DFT results

- TiCu9 [C2/m]: r2SCAN meta-GGA mean interatomic distance between copper and its 12 nearest neighbouring atoms 2.564 Å